Simulation summary

Al2In2BP5 [Cm]; PBE+D3 (remark: doubtful: it includes the strain energy of another functional's geometry); formation energy referenced to the Cm phases of In4BP5 and Al4BP5 5.355 meV atom⁻¹